At the r2SCAN level, CuIn2BiSe2 (I-4m2) shows a bulk modulus of 49 GPa. At the r2SCAN level, Ti3CoPt2Si3 (No. 156) (ε_biax = -1% in the (0001) plane) shows a volume of 16 Å³/atom.